DFT results

Ge(100)-(2×1), with one H on each dimer atom versus amorphous SiO2 with 4.1 OH per nm², initial uptake of SiHCl3 with no inhibitor, precursor at 10 Pa by transition-state theory on optB88-vdW//r2SCAN+rVV10 (no better than guessing on published processes) (remark: r2SCAN+rVV10 missed its lab check on sticking probabilities; first steps on ideal surfaces, not a film's selectivity; one patch of a glass that a learned potential made; the limits are for a further step that takes 1 s or no time; the slab has a lower form; this approach missed its lab check on selectivity; uptake on SiO2 may be too low) -> lower limit of log10 of the uptake rate on H-terminated Ge over that on SiO2 (400 °C) -5.8, lower limit of log10 of the uptake rate on H-terminated Ge over that on SiO2 (500 °C) -4.8, lower limit of log10 of the uptake rate on H-terminated Ge over that on SiO2 (600 °C) -4.0, upper limit of log10 of the uptake rate on H-terminated Ge over that on SiO2 (400 °C) -3.4, upper limit of log10 of the uptake rate on H-terminated Ge over that on SiO2 (500 °C) -2.7, upper limit of log10 of the uptake rate on H-terminated Ge over that on SiO2 (600 °C) -2.1